Simulation summary

[rev-vdW-DF2] Langmuir–Hinshelwood reaction of Mo(acac)2 with atomic oxygen to give Mo(CH₃C(O)CC(CH₃)O)(acac)* and OH* on the Mo(110) facet, acac: acetylacetonate (remark: this method puts whole depositions too far uphill): surface reaction energy ΔE, each adsorbate in its own cell = 0.52 eV
[ωB97M-V//r2SCAN+rVV10] amorphous SiO₂ with a methylated surface, used as a model of SiOCH, having 2.8 Si-CH₃ and 1.4 OH per square nanometer, reaction [C4H7O2]* + Ru(EtCp)2 → EtCp* + [C4H7O2]Ru(EtCp) (Ru(EtCp)2 = bis(ethylcyclopentadienyl)ruthenium) at a full inhibitor layer of butanoic acid (bound by nPrCOOH + OH* → C4H7O2* + H2O; 0.7 per nm²), supercell area of 1.45 nm² (remark: not checked against measurements; one patch of a glass that a learned potential made; the slab may have a lower form): net reaction energy with reactants and products at infinite separation = 3.01 eV